DFT results

Pt₂Al₃ (space group P-3m1, No. 164), Pt–Al vacancy pair by PBEsol + transition-state theory with r2SCAN vibrations (remark: the same calculation in r2SCAN missed its lab check on diffusion in compounds; a lower path may exist) -> lg D of the defect itself, ⊥ c, 300 °C, D in cm² s⁻¹ -14.4
single Al adatom on the mixed Al/Sc-terminated (111) surface of L1_2-Al₃Sc, ideal bulk-truncated surface by PBEsol + transition-state theory with r2SCAN vibrations (remark: the same calculation in r2SCAN missed its lab check on pure metals' adatoms) -> log10 of the surface-defect hopping diffusivity in cm²/s at 300 °C -9.2, log10 [δ_sD_s (cm³/s)], 100 °C, stoichiometric compound -27.6, log10 [δ_sD_s (cm³/s)], 300 °C, stoichiometric compound -21.7, log10 [δ_sD_s (cm³/s)], 400 °C, stoichiometric compound -20.0
the Lu adatom on Al/Lu-terminated L12 Al3Lu(100), ideal cut, lowest-energy termination by RPBE + transition-state theory with r2SCAN vibrations (remark: the same calculation in r2SCAN missed its lab check on pure metals' adatoms; the barrier is too low for transition-state theory) -> log10 of the surface-defect hopping diffusivity in cm²/s at 300 °C -4.6, log10 [δ_sD_s (cm³/s)], 100 °C, stoichiometric compound -44.8, log10 [δ_sD_s (cm³/s)], 300 °C, stoichiometric compound -32.5, log10 [δ_sD_s (cm³/s)], 400 °C, stoichiometric compound -29.0
CaSi₂ (space group R-3m, No. 166), Ca_Si–V_Si defect complex by r2SCAN + transition-state theory with r2SCAN vibrations (remark: this method missed its lab check on diffusion in compounds; a lower path may exist; may not be converged with the cell's size; an unusually large prefactor, for which the harmonic approximation is untested) -> log10(D_defect,c / cm² s⁻¹) at 300 °C -38.0
single Al adatom on the mixed Al–Cu-terminated C2/m CuAl(20-1) surface, ideal cut, cell with β = 125° by PBEsol + transition-state theory with r2SCAN vibrations (remark: the same calculation in r2SCAN missed its lab check on pure metals' adatoms; another, rearranged cut of this plane is lower; this ideal face wouldn't be stable in equilibrium) -> log10 of the defect diffusion coefficient in cm²/s at 300 °C perpendicular to [0-10] -12.3
IrSi (space group Pnma), Si vacancy by r2SCAN + transition-state theory with r2SCAN vibrations (remark: this method missed its lab check on diffusion in compounds; the perfect crystal would probably distort at 0 K; a lower path may exist; the crystal distorts easily, so it may depend on the cell; an unusually small prefactor, for which the harmonic approximation is untested) -> log10(D_defect,c / cm² s⁻¹) at 300 °C -16.5
Pd₂Al₃ (space group P-3m1, No. 164), native Al interstitial by r2SCAN + transition-state theory with r2SCAN vibrations (remark: this method missed its lab check on diffusion in compounds) -> lg D of the defect itself, ⊥ c, 300 °C, D in cm² s⁻¹ -10.8
Zr adatom on CrB-structured ZrSi(111) with mixed Si–Zr termination, without reconstruction, thermodynamically most stable termination by PBEsol + transition-state theory with r2SCAN vibrations (remark: the same calculation in r2SCAN missed its lab check on pure metals' adatoms; uses lower magnetic states in which it wasn't relaxed; the path runs obliquely to this direction) -> lg D_defect (D in cm²/s, 300 °C, along [1-10]) -10.4, common logarithm of the surface mass-transport product δD (cm³/s) for diffusion along [1-10] in stoichiometric material at 100 °C -58.3, common logarithm of the surface mass-transport product δD (cm³/s) for diffusion along [1-10] in stoichiometric material at 300 °C -41.4, common logarithm of the surface mass-transport product δD (cm³/s) for diffusion along [1-10] in stoichiometric material at 400 °C -36.7
Si adatom on the Si-terminated (101) surface of MnP-type NiSi, most stable of the surface-atom displacements tried in the original surface cell by r2SCAN + transition-state theory with r2SCAN vibrations (remark: this method missed its lab check on pure metals' adatoms; the barrier is too low for transition-state theory; this form of the face wouldn't be stable in equilibrium) -> lg D_defect (D in cm²/s, 300 °C, along [010]) -3.4
Ni surface vacancy on CsCl-structured NiAl(211) with mixed Al–Ni termination, ideal bulk-truncated surface by RPBE + transition-state theory with r2SCAN vibrations (remark: the same calculation in r2SCAN missed its lab check on pure metals' adatoms; a lower path may exist) -> log10 of the defect diffusion coefficient in cm²/s at 300 °C perpendicular to [01-1] -17.8, log10 [δ_sD_s (cm³/s)] across [01-1], 100 °C, stoichiometric compound -39.2, log10 [δ_sD_s (cm³/s)] across [01-1], 300 °C, stoichiometric compound -28.2, log10 [δ_sD_s (cm³/s)] across [01-1], 400 °C, stoichiometric compound -25.1
Al₃Ni (space group Pnma, No. 62), Al monovacancy by r2SCAN + transition-state theory with r2SCAN vibrations (remark: this method missed its lab check on diffusion in compounds) -> base-10 logarithm of the a-axis defect diffusivity in cm²/s at 300 °C -7.4
Sc vacancy defect on the CrB-type ScSi(010) surface terminated by both Sc and Si atoms, without reconstruction, thermodynamically most stable termination by RPBE + transition-state theory with r2SCAN vibrations (remark: the same calculation in r2SCAN missed its lab check on pure metals' adatoms) -> log10 of the defect diffusion coefficient in cm²/s at 300 °C perpendicular to [001] -27.6, log10 [δ_sD_s (cm³/s)] across [001], 100 °C, stoichiometric compound -56.3, log10 [δ_sD_s (cm³/s)] across [001], 300 °C, stoichiometric compound -39.8, log10 [δ_sD_s (cm³/s)] across [001], 400 °C, stoichiometric compound -35.2
Al₅Mo (space group R-3c, No. 167), native Al interstitial by RPBE + transition-state theory with r2SCAN vibrations (remark: the same calculation in r2SCAN missed its lab check on diffusion in compounds) -> lg D of the defect itself, ⊥ c, 300 °C, D in cm² s⁻¹ -4.1
Co adatom on Si-terminated fluorite CoSi2(311), without reconstruction, thermodynamically most stable termination by RPBE + transition-state theory with r2SCAN vibrations (remark: the same calculation in r2SCAN missed its lab check on pure metals' adatoms; its lowest form is Si vacancy plus Si adatom plus Co adatom; the vibrations may not be converged with the k-points; the vibrations' electronic state is unsure; this ideal face wouldn't be stable in equilibrium) -> lg D_defect (D in cm²/s, 300 °C, along [0-11]) -13.6, common logarithm of the surface mass-transport product δD (cm³/s) for diffusion along [0-11] in stoichiometric material at 100 °C -33.1, common logarithm of the surface mass-transport product δD (cm³/s) for diffusion along [0-11] in stoichiometric material at 300 °C -25.6, common logarithm of the surface mass-transport product δD (cm³/s) for diffusion along [0-11] in stoichiometric material at 400 °C -23.4
Ca adatom on a C15 Al₂Ca(311) slab terminated by Ca atoms, without reconstruction, thermodynamically most stable termination by RPBE + transition-state theory with r2SCAN vibrations (remark: the same calculation in r2SCAN missed its lab check on pure metals' adatoms; this ideal face wouldn't be stable in equilibrium) -> lg D_defect (D in cm²/s, 300 °C, along [0-11]) -8.8, common logarithm of the surface mass-transport product δD (cm³/s) for diffusion along [0-11] in stoichiometric material at 100 °C -23.2, common logarithm of the surface mass-transport product δD (cm³/s) for diffusion along [0-11] in stoichiometric material at 300 °C -18.1, common logarithm of the surface mass-transport product δD (cm³/s) for diffusion along [0-11] in stoichiometric material at 400 °C -16.6
Mo₃Al (space group Pm-3n, No. 223), native Al interstitial by PBEsol + transition-state theory with r2SCAN vibrations (remark: the same calculation in r2SCAN missed its lab check on diffusion in compounds) -> log₁₀ of the defect's own diffusivity (cm²/s, not multiplied by defect concentration) at 300 °C -6.0
Pd₂Si (space group P-62m, No. 189), Pd_Si–V_Si defect complex by RPBE + transition-state theory with r2SCAN vibrations (remark: the same calculation in r2SCAN missed its lab check on diffusion in compounds; the vibrations may not be converged with the k-points; a lower path may exist; may not be converged with the cell's size; the crystal distorts easily, so it may depend on the cell; may be far off, as the crystal is nearly unstable; an unusually small prefactor, for which the harmonic approximation is untested) -> lg D of the defect itself, ⊥ c, 300 °C, D in cm² s⁻¹ -18.9
RhSi (space group Pnma, No. 62), native Si interstitial by r2SCAN + transition-state theory with r2SCAN vibrations (remark: this method missed its lab check on diffusion in compounds; a lower path may exist) -> base-10 logarithm of the a-axis defect diffusivity in cm²/s at 300 °C -15.0
Al adatom on the Al-terminated D0_22 Al₃Hf(001) surface, most stable of the surface-atom displacements tried in the original surface cell by r2SCAN + transition-state theory with r2SCAN vibrations (remark: this method missed its lab check on pure metals' adatoms) -> log10 of the surface-defect hopping diffusivity in cm²/s at 300 °C -9.5, log10 [δ_sD_s (cm³/s)], 100 °C, stoichiometric compound -25.3, log10 [δ_sD_s (cm³/s)], 300 °C, stoichiometric compound -20.0, log10 [δ_sD_s (cm³/s)], 400 °C, stoichiometric compound -18.6
TaSi₂ (space group P6₂22, No. 180), native Ta interstitial by RPBE + transition-state theory with r2SCAN vibrations (remark: the same calculation in r2SCAN missed its lab check on diffusion in compounds; a lower path may exist) -> lg D of the defect itself, ⊥ c, 300 °C, D in cm² s⁻¹ -7.9
Al₃Ti (space group I4/mmm, No. 139), Ti monovacancy, Strukturbericht D0_22 by r2SCAN + transition-state theory with r2SCAN vibrations (remark: this method missed its lab check on diffusion in compounds) -> lg D of the defect itself, ⊥ c, 300 °C, D in cm² s⁻¹ -26.0
Si surface vacancy on CrB-structured LuSi(001) with mixed Lu–Si termination, ideal bulk-truncated surface by r2SCAN + transition-state theory with r2SCAN vibrations (remark: this method missed its lab check on pure metals' adatoms; may include the magnetism of the slab's underside; uses lower magnetic states in which it wasn't relaxed; this ideal face wouldn't be stable in equilibrium) -> lg D_defect (D in cm²/s, 300 °C, along [100]) -13.1, common logarithm of the surface mass-transport product δD (cm³/s) for diffusion along [100] in stoichiometric material at 100 °C -40.8, common logarithm of the surface mass-transport product δD (cm³/s) for diffusion along [100] in stoichiometric material at 300 °C -30.0, common logarithm of the surface mass-transport product δD (cm³/s) for diffusion along [100] in stoichiometric material at 400 °C -27.0
Sc vacancy on Al/Sc-terminated C15 Al2Sc(110), without reconstruction, thermodynamically most stable termination by PBEsol + transition-state theory with r2SCAN vibrations (remark: the same calculation in r2SCAN missed its lab check on pure metals' adatoms; this ideal face wouldn't be stable in equilibrium) -> lg D_defect (D in cm²/s, 300 °C, along [-110]) -10.9, common logarithm of the surface mass-transport product δD (cm³/s) for diffusion along [-110] in stoichiometric material at 100 °C -30.7, common logarithm of the surface mass-transport product δD (cm³/s) for diffusion along [-110] in stoichiometric material at 300 °C -23.3, common logarithm of the surface mass-transport product δD (cm³/s) for diffusion along [-110] in stoichiometric material at 400 °C -21.2